Simulation summary

* amorphous InGaZnO4 (cooled at 270 K/ps), Zn atom (bonded to 4 O; 3.38 Å from the defect) at an O vacancy holding one H (charge +1; as H on metal; the missing O was bonded to 1 In, 1 Ga and 2 Zn; nearest metals Ga at 1.9 Å, Zn at 2.0 Å, In at 2.1 Å, Zn at 2.6 Å and Ga at 3.5 Å): LAK on r²SCAN geometries (remark: such values missed their lab check; a learned potential made the glass) quadrupole coupling C_Q of ⁶⁷Zn 38.0 MHz